First-principles data

According to r²SCAN on HSE06 geometries, aluminum-site zinc neighboring an aluminum-site vacancy in wurtzite AlN (charge state -1, total spin 3/2, point group approx. Cs) has a total net spin on aluminum atoms of 0.01 electrons, a total net spin on nitrogen atoms of 2.97 electrons and a total net spin on zinc atoms of 0.02 electrons.
According to PBEsol on HSE06 geometries, aluminum-site hafnium neighboring aluminum-site zinc in alpha-Al2O3 (-1 charge state, S = 1/2, symmetry close to C1) has a total net spin on aluminum atoms of 0.09 electrons, a total net spin on hafnium atoms of 0.55 electrons, a total net spin on oxygen atoms of 0.35 electrons and a total net spin on zinc atoms of 0.01 electrons.